According to r2SCAN+U, ZnMnF4 (space group C2/c, monoclinic) has an electron mass (at 6° from a) of 0.47 m_e, an electron mass (along b) of 0.49 m_e and an electron mass (at 6° from the normal to the ab plane) of 0.50 m_e.